PBEsol+D3 predicts that Li2BaSe2 [I4/mmm] has a volume of 22 Å³ per atom.
r²SCAN predicts that Hf2ScN [P63/mmc] (-2.4% uniaxial strain parallel to [11-20]) has a lowest optical phonon at the zone centre (negative if imaginary) of 39.20 cm⁻¹.